Computed values

At the vdW-DF-cx level, CaPbCu4O6 (space group Pmm2, no. 25) (remark: doubtful: it includes the strain energy of another functional's geometry) shows a ΔH_f of -1.11 eV/atom.
At the PBEsol level, Ca2ZnGe2O7 (space group P-421m) shows a ΔH_f of -2.19 eV/atom.
At the MS1 level, InAl2N2As (space group P3m1, no. 156) (remark: doubtful: it includes the strain energy of another functional's geometry) shows a ΔH_f of -0.35 eV/atom.
At the r2SCAN level, CrCoFe6Pt2Ni6 (space group Cm, no. 8) (remark: doubtful) shows a ΔH_f of -0.01 eV/atom.
At the LDA level, Au3Cu (space group Pmmn, no. 59) (remark: doubtful: it includes the strain energy of another functional's geometry) shows a ΔH_f of 0.01 eV/atom. In the lab, Au3Cu (phase not stated) shows a formation enthalpy of -0.0417 eV/atom (298 K).
According to HSE06, LiCdBN2 (space group I-4m2, no. 119) has a ΔH_f of -0.44 eV/atom.
At the PET-OMat-S (machine-learned potential) level, ordered In0.25Ga0.75As0.25P0.75 (space group Amm2, no. 38) shows a ΔH_f of -0.31 eV/atom.
At the PBEsol level, Ta4VCo5 (space group P4/mmm, no. 123) shows a ΔH_f of -0.15 eV/atom.
According to PET-OMat-S (machine-learned potential), Ba5Ga6 (space group P-6m2, no. 187) has a ΔH_f of -0.39 eV/atom.
According to PBEsol, Sr2CdPd4Sb3 (space group P-4m2, no. 115) has a ΔH_f of -0.76 eV/atom.
According to r2SCAN+D3(BJ), TiSHCl (space group R3m, no. 160) has a ΔH_f of -1.30 eV/atom.
At the r2SCAN level, Hf6Ga2C (space group P4/mmm, no. 123) shows a ΔH_f of -0.43 eV/atom.
According to r2SCAN+rVV10, NiGeO3 (space group R32) has a ΔH_f of -1.60 eV/atom.
At the LAK level, B13P2 (space group R-3m, no. 166) (remark: doubtful: it includes the strain energy of another functional's geometry) shows a ΔH_f of 0.07 eV/atom. As measured, it has a formation enthalpy of -167 kJ/mol (298 K).
At the SOGGA level, CdCoO2 (space group P4/nmm, no. 129) (remark: not the ground state) shows a ΔH_f of -0.69 eV/atom.
According to rev-vdW-DF2, InGeS3 (space group P-31m, no. 162) has a ΔH_f of -0.53 eV/atom.
At the HSE06 level, Ba4CdO5 (space group I4/m, no. 87) shows a ΔH_f of -2.20 eV/atom.
According to PBEsol, Mn3Fe7Pt2Pd2 (space group P4mm, no. 99) (remark: not the ground state; doubtful) has a ΔH_f of 0.07 eV/atom.
According to r2SCAN, Mg6S2Se3Te (space group Pm, no. 6) has a ΔH_f of -1.44 eV/atom.
At the HSE06 level, HfZrIr2Co2Tl2 (space group P-4m2) shows a ΔH_f of -0.43 eV/atom.
According to PBEsol, LiAg2SbSe4 (space group I-4, no. 82) has a ΔH_f of -0.28 eV/atom.
At the r2SCAN level, Zn2HfSnO6 (space group R3, no. 146) shows a ΔH_f of -2.37 eV/atom.
At the PET-MAD-S 1.6 (machine-learned potential) level, Pt2Zn4GaSi (space group P-62m, no. 189) shows a ΔH_f of -0.43 eV/atom.
According to RPA@r2SCAN, Zr4GeCdC2 (space group P-6m2, no. 187) has a ΔH_f of -0.76 eV/atom.